1. bare, unpassivated amorphous InGaZnO₄, surface Ga atom (bonded to 3 O, and to Co of the adsorbate; 1.9 Å below the adsorbate-free surface's top heavy atom) beside intact adsorbed CoCp(CO)2, surface coverage 0.86 nm⁻²: HSE06 ΔSCF on r2SCAN+rVV10 geometries (remark: its lab check passed, but had no case like this; one small patch, and a learned potential made the glass; a bond of the surface opens) core-level Ga 2p3/2 binding-energy shift (relative to the substrate's own line) -0.50 eV